DFT results

1. (110)-oriented silicon with hydrogen surface termination outside the reaction site, band of the bend of SiH bonded to three Si (4 modes per cell) beside the reacting site before the step Ge2H6(g) → GeH3* + GeH3* (at two bonded surface atoms (bare Si and bare Ge)), in-plane cell area of 1.3 nm²: rev-vdW-DF2 (remark: not checked against measurements) integrated IR absorption intensity per cell, polarised along the surface normal 2.3 km/mol
2. carbon (C) (space group No. 227), substitutional selenium impurity (SeC), total spin moment of 0 μB in the +2 charge state and 1 μB in the +1 charge state: DD-r²SCAN (remark: the carrier changes its orbital on the way; such barriers missed their lab check, and real ones can be far lower) Marcus barrier for electron capture in charge state +2 1.59 eV, activation barrier for capture of a hole at charge +1, Marcus model 2.43 eV
3. aqueous conversion of [Pd(C2H7NO)2]²⁺ (square planar, singlet, ligand bound by 2 alcohol OH and 2 amine N, protonated at coordinated alcohol O ×2) to [Pd(C2H7NO)2(H2O)]²⁺ (square planar, singlet, ligand bound by 1 alcohol OH and 2 amine N, protonated at alcohol O and coordinated alcohol O), balanced by liquid water; ligand, in any protonation state: ethanolamine: r²SCAN-D4/SMD//B3LYP-D4 with no outer waters (remark: not checked against measurements) standard Gibbs energy change at 25 °C 8.0 kJ/mol
4. clean RuAl(110), ordered monolayer of the amine C8H19N (R-NH2 → RNH2*, R = octyl): optB88-vdW on rev-vdW-DF2 geometries (remark: not checked against measurements; r2SCAN+rVV10's magnetism here may be an artefact; a small difference, which magnifies errors) reaction energy ΔEr per molecule inserted into the monolayer (from 3.19 to 3.99 molecules/nm², negative if downhill) -1.7 eV, reaction energy ΔEr per molecule inserted into the monolayer (from 3.99 to 5.32 molecules/nm², negative if downhill) -1.4 eV
5. amorphous Ga-Zn oxide (Ga:Zn = 1:1), O atom (bonded to 1 Ga and 2 Zn; 2.60 Å from the defect) at interstitial H (charge -1; as a hydroxyl; nearest metals Zn at 2.4 Å, Zn at 2.5 Å, Ga at 2.6 Å, Ga at 2.7 Å and Zn at 2.7 Å): DFT-r2SCAN (remark: not checked against measurements; a learned potential made the glass; metals trap two of the electrons; includes a lasting rearrangement of the glass; without the cell's charged background, about 0.2 eV higher per unit of positive charge; with the core hole its sign may differ) initial-state O 1s binding energy relative to the average for oxygen in the defect-free film -0.71 eV, initial-state O 1s core-level shift (CLS) from the same atom's binding energy in the pristine structure -0.75 eV
6. O* on Co/Si-terminated CoSi2(110), 1.2 O/nm², most stable site: BEEF-vdW on rescaled rev-vdW-DF2 geometries (remark: the same calculation in rev-vdW-DF2 missed its lab check on pure metals) oxygen chemisorption energy (gas reference: H2O minus H2, exothermic negative) -1.21 eV
7. ZnSnO3 glass, reaction Zn-O + H2 → Zn-H + H-O of one molecule with one Zn-O bond, one typical scissile bond of 2.07 Å, first coordination shell of the attacked Zn: 4 O, of the leaving O: 3 Zn, 1 Sn at 80°, 109° and 125° from the bond: transition-state theory on r²SCAN+rVV10 (remark: not checked against measurements; a learned potential made the glass; other bonds change too; the search is unsure in glasses with a metal; reducing the cations instead may be far more favourable; the energy may include a settling of the glass; a higher saddle may lie on the way; no tunnelling or back reaction) log10 of the reaction rate per bond in s⁻¹ at 400 °C, in equilibrium with the gas at 1 bar -7.2, log10 of the reaction rate per bond in s⁻¹ at 900 °C, in equilibrium with the gas at 1 bar -1.3
8. bare Rh(111), band of the symmetric Rh-F stretch of F bonded to three Rh (one mode per cell) at the reacting site before the step F* + H* → HF (earlier: HF dissociates at a bond to H), 1.0 nm² cell: rev-vdW-DF2 average interatomic distance in the bonds that stretch 2.243 angstrom
9. the reaction Si3H8* → SiH3SiH2* + SiH3* on Ru/Si-terminated CsCl-type RuSi(110) precovered with 14.4 Si per nm², 0.97 nm² cell: harmonic transition-state theory on optB88-vdW//rev-vdW-DF2 (remark: the same calculation in rev-vdW-DF2 missed its lab check on clean surfaces' barriers; the surface itself rearranges) log10 of the reverse rate constant in s⁻¹ at 300 °C, per site at unit coverages -4.5
10. the gas-phase ligand exchange WH2Br3 + SiH4 → WH3Br2 + SiH3Br: ωB97M-V//ωB97X-D3(BJ) Eckart tunnelling correction κ for the highest-energy TS at 100 °C 1, Eckart tunnelling correction κ for the highest-energy TS at 200 °C 1, Eckart tunnelling correction κ for the highest-energy TS at 300 °C 1, Eckart tunnelling correction κ for the highest-energy TS at 400 °C 1
11. monoclinic hafnium oxide, magnesium–niobium complex (MgHf–NbHf), charge -2, spin 1/2, about C1 symmetry, nucleus: Mg with 6 O at 2.05 to 2.28 Å, part of the defect, 3.78 Å from the atom with the most spin: r²SCAN on HSE06 geometries (remark: the isotropic part lacks core polarization) A_iso(²⁵Mg) -1.03 MHz, anisotropic ²⁵Mg hyperfine coupling constant b (A∥ = a + 2b) -0.14 MHz
12. amorphous InGaZnO_x (In/Ga/Zn molar ratio 2/1/2), Ga atom (bonded to 4 O; 3.80 Å from the defect) at interstitial H (charge +1; as a hydroxyl; nearest metals Zn at 2.4 Å, Zn at 2.4 Å, In at 2.5 Å, In at 2.6 Å and Ga at 2.7 Å): DFT-r2SCAN (remark: such values missed their lab check; a learned potential made the glass) ⁷¹Ga quadrupole coupling C_Q (eQV_zz/h) -16.6 MHz, EFG asymmetry parameter η 0.41
13. vacancy-compensated Zn-doped Hf0.5Zr0.5O2 in the antipolar Pbca structure, 3.12% Zn on cation sites, 1.56% V_O on O sites, -2% biaxial strain relative to the polar phase's (111) plane, lowest-energy orientation for this phase, one Zr16Hf15ZnO63 SQS cell: r²SCAN+rVV10 (remark: not checked against measurements) energy above the polar Pca2_1 film -20.5 meV per formula unit
14. indium adatom on aluminum (100): r²SCAN+rVV10 nearest-neighbour distance to Al at the preferred adsorption site 2.97 angstrom, had at the global-minimum site (zero at the clean surface's outermost atom) 2.19 angstrom, adatom local spin magnetic moment, magnitude, by Hirshfeld analysis at the energetically most favourable site 0.00 Bohr magnetons
15. aqueous H2O + SiF3(OAl(OH)2(H2O)) reaction that gives SiF3(OH) + Al(OH)3(H2O), solutes in molecular (undissociated) form, 1 M in pure water, implicit solvation only: ωB97M-V/C-PCM//B3LYP-D4 (remark: checked against only a few measurements) reaction Gibbs energy ΔrG at 25 °C 28.3 kJ/mol
16. bare GaAs(110), band of the symmetric N-C stretch of CH3 bonded to N (one mode per cell) at the reacting site after the step SiMe3(NMe2) → SiMe3* + NMe2*, 1.4 nm² cell: r²SCAN+rVV10 (remark: not checked against measurements; the product may have lower forms) integrated IR absorption intensity per cell, polarised along the surface normal 18 km/mol
17. magnesium oxide (MgO) (space group No. 225), gallium–titanium complex (GaMg–TiMg), charge -1, spin 1, about C2v symmetry, nucleus: Ti with 6 O at 2.16 to 2.28 Å, part of the defect and with the most spin: DFT-HSE06 (remark: transition-metal guests' couplings missed their lab check; much of the isotropic part may be the PAW potential's error; the orbital term is left out, and may be large) A_iso(⁴⁷Ti) 36.3 MHz
18. an O vacancy in amorphous In-Al oxide (In:Al = 2:1), mean over sites: HISS + transition-state theory with r²SCAN prefactors (remark: a learned potential made the glass; not checked against measurements) log₁₀ Γv (Γv in s⁻¹), minimum-barrier vacancy hop, charge +2, T = 100 °C 4.6, log₁₀ Γv (Γv in s⁻¹), minimum-barrier vacancy hop, charge +2, T = 250 °C 7.1
19. α-PbO2-type TiO2 supercell of 16 formula units with 1 Ti replaced by In and another 1 by V, lowest-energy configuration found, zero stress, space group P1: r²SCAN+rVV10 (remark: not checked against measurements; the α-PbO2-type cell's phonons weren't tested) min. lattice const. 4.552 angstrom, intermediate unit-cell length 4.901 angstrom, largest of the lattice constants a, b and c 5.526 angstrom, V_cell/Z 30.82 Å³, largest deviation of an atom from its ideal position 0.21 angstrom
20. substitutional Sn on the W site in amorphous W39Si23N38, averaged over sites: PBEsol on r²SCAN geometries (remark: not checked against measurements; a learned potential made the glass; some hops end in hardly any well; sites were chosen for an easy hop of the host's atom) migration barrier into a neighboring W vacancy 1.32 eV
21. Cl on O's site in amorphous In-Ga-Zn oxide (In:Ga:Zn = 5:1:3), at an O site originally bonded to Zn at 1.99 Å, In at 2.05 Å, In at 2.09 Å: HISS (remark: a learned potential made the glass; not checked against measurements; one site in one model; includes a lasting rearrangement of the glass) Fermi level, counted upwards from the conduction band minimum, at which the ion takes two electrons and parts into a neutral O vacancy and a distant ion (charge +1) 0.60 eV
22. the gas-phase ion-pair formation e⁻ + BMe3(OMe2) → BMe2(OMe2)⁺ + CH3⁻ + e⁻: PBE0-D3(BJ)//ωB97X-D3(BJ) (remark: not checked against measurements) reaction threshold energy from thermochemistry at 0 K 8.39 eV
23. amorphous In-Ga-Zn oxide (In:Ga:Zn = 3:1:1), In atom (bonded to 6 O at 2.10 to 2.45 Å), defect-free, quenched sample 6: DFT-r2SCAN (remark: such values missed their lab check, which had only other elements; a learned potential made the glass) quadrupole coupling constant C_Q of ¹¹⁵In -141 MHz, EFG asymmetry parameter η 0.81
24. amorphous InGaZnO_x (In/Ga/Zn molar ratio 1/3/6), In atom (bonded to 5 O; 3.54 Å from the defect) at an O vacancy (charge 0; the missing O was bonded to 1 Ga and 3 Zn; nearest metals Ga at 1.4 Å, Zn at 1.7 Å, Zn at 1.8 Å, Zn at 2.5 Å and Zn at 3.5 Å): DFT-r2SCAN (remark: not checked against measurements; a learned potential made the glass; with the core hole its sign may differ) initial-state In 1s binding energy relative to the average for indium in the defect-free film -0.02 eV, initial-state In 1s core-level shift (CLS) from the same atom's binding energy in the pristine structure 0.03 eV
25. ferroelectric lithium tantalate, boron interstitial (B_i): DD-RSH-CAM (remark: a lower state may be missing; this method missed its lab check) (-/+) CTL below the CBM 0.62 eV
26. single nickel adatom at an A-type step, with its square microfacet, on Ag(111): transition-state theory on RPBE with r²SCAN+rVV10's prefactor (remark: the same calculation in r2SCAN+rVV10 missed its lab check on barriers; functionals disagree on its spin; only a scale, as the barrier is under 3 kT) terrace site-to-site jump frequency per path at 25 °C 1.8e+11 s⁻¹, terrace site-to-site jump frequency per path at 100 °C 3e+11 s⁻¹, terrace site-to-site jump frequency per path at 250 °C 5.2e+11 s⁻¹, terrace site-to-site jump frequency per path at 400 °C 7.1e+11 s⁻¹
27. Y dissolved interstitially in a-Si:H with 10% H, net charge +1, mean of the cells: DD-PBE0 on r²SCAN geometries (remark: not checked against measurements; a learned potential made the glass; an electronic state is unsure; a saddle is unconfirmed; the glass settles at the lowest site, which raises the barrier) energy barrier to migrate 10 Å from the most stable site 2.07 eV
28. the aqueous reaction HOOCCOOH + Zr(OH)3(OZr(OH)3) → Zr(OH)3(OC(O)(C(O)(OH))) + Zr(OH)4, undissociated molecules at 1 mol/L in pure water, no explicit solvent: ωB97M-V/SMD//B3LYP-D4 (remark: checked against only a few measurements) reaction Gibbs energy ΔrG at 25 °C -3.6 kJ/mol, reaction energy (electronic, no ZPE or thermal corrections) 9.2 kJ/mol
29. O vacancy near the SiO2/4H-SiC interface on the polar basal-plane faces, SiO2/4H-SiC interface #2 (C-face, (000-1)), 1.7 Å on the amorphous SiO2 side, bonded to 2 Si: DFT-r2SCAN (remark: one site in one model; involves a charge that breaks a bond of the interface's own; the same calculation in HSE06 missed its lab check) position of the 0/-1 charge transition level relative to the valence-band maximum of 4H-SiC 1.96 eV
30. the reaction Mo(PF2)(PF3)3* → Mo(PF2)(PF3)2* + PF3* on Mo(110): r²SCAN+rVV10//rev-vdW-DF2 (remark: the same calculation in rev-vdW-DF2 missed its lab check; no saddle, as the path falls straight to the products) activation energy along the proposed path, from the adsorbed reactant 0.28 eV
31. wurtzite AlN in which Ca replaces 12.5% of the cations and 4.17% of the N sites are left vacant for charge compensation, fully relaxed, single Al42Ca6N46 SQS: r²SCAN+rVV10 mean wurtzite internal parameter u 0.3939
32. amorphous InGaZnO_x (In/Ga/Zn molar ratio 2/1/3), In atom (bonded to 5 O at 2.04 to 2.30 Å), defect-free, melt-quenched sample 7: HSE06 on r²SCAN geometries (remark: such values missed their lab check, which had only other elements; a learned potential made the glass) quadrupole coupling constant C_Q of ¹¹⁵In 416 MHz